a-SiO2 surface at a coverage of 4.1 OH/nm², band of the O-H stretch of hydrogen-bonded OH bonded to Si (the lower in wavenumber of 2 such; one mode per cell) at the reacting site before the step O-H* + SiMe3(OMe) → O-SiMe2(OMe)* + CH4, 1.5 nm² supercell; DFT (PBEsol) (remark: such values missed their lab check in r2SCAN+rVV10; one small patch, and a learned potential made the glass); harmonic frequency ω 3268 cm-1